First-principles data

According to GGA-PBEsol, Li2ScBO4 (space group I-4) has a single-crystal elastic constant C33 of 130.4 GPa, a single-crystal elastic constant C44 of 61.77 GPa, an isotropic Poisson ratio (VRH) of 0.318, a longitudinal acoustic velocity (polycrystalline average) of 7.373 km s⁻¹, a shear sound speed (polycrystalline) of 3.812 km s⁻¹ and a ΘD (elastic) of 597.0 K.
According to HSE03, GeSc2S4 (space group R3m) has a calculated lowest direct band-gap energy E_dir of 1.433 eV.
According to HSE, orthorhombic Sn2Zn2Mg4CaSr (space group Amm2) has a heat of formation of -0.33 eV/atom.
According to GGA-PBEsol, tetragonal GaCd2AgSe4 (space group I-42m) has an atomic volume of 26.2 Å^3/atom.
At the PET-MAD-S 1.6 (machine-learned potential) level, Ga2Te5 (space group I4/m) shows a κl,avg (300 K) of 2.745 W/(m K), a lattice contribution to the thermal conductivity normal to the c axis at 300 K of 2.315 W/(m K), a κL,c(300 K) of 3.606 W/(m K) and a mean κ_lat of the monoisotopic crystal at T = 300 K of 2.799 W/(m K).
According to HSE, Ba5Bi2OSe (space group P4/mmm) (on the lattice of Ba5Bi2OTe) has a calculated E_gap of 1.07 eV.
According to PET-MAD-S 1.6 (machine-learned potential), hexagonal GaRh3CaGe (space group P-6m2) has a single-crystal elastic constant C44 of 78.70 GPa, an isotropic Poisson ratio (VRH) of 0.273, a longitudinal acoustic velocity (polycrystalline average) of 5.483 km s⁻¹, a shear sound speed (polycrystalline) of 3.066 km s⁻¹ and a ΘD (elastic) of 394.2 K.
According to PBEsol on HSE06 bands with spin–orbit coupling, rhombohedral InTe (space group R-3m) (under biaxial strain of -2.4% in the (0001) plane) (remark: doubtful) has an electron mobility (directional average, 300 K) of 260.1 cm²/(V s), a mean μe in the strained plane at 300 K of 220.2 cm²/(V s), an electron mobility perpendicular to the strained plane at 300 K of 340.1 cm²/(V s), a one-third of the trace of the hole mobility tensor at 300 K of 210.5 cm²/(V s), an average μh in the strain plane at 300 K of 82.00 cm²/(V s) and a 300 K hole mobility in the direction normal to the strained plane of 467.6 cm²/(V s). Experimentally, unstrained InTe (I4/mcm) has a hole mobility of 150 cm²/(V s).
According to r²SCAN, hexagonal Cu3Ir (space group P6_3/mmc) has an electron-phonon resistivity at 300 K of 18.4 μΩ-cm.
According to GGA-PBEsol, NaSr2Nb3O10 (space group P4/mmm) has a conduction-band effective mass of 0.40 m₀.
According to HSE, cubic PdPtTiMg (space group F-43m) has an atomic volume of 15.5 Å^3/atom.
At the HSE level, rhombohedral BiTaNa2O6 (space group R3) shows a lowest zone-centre optic mode frequency (negative when imaginary) of 36.77 cm^-1.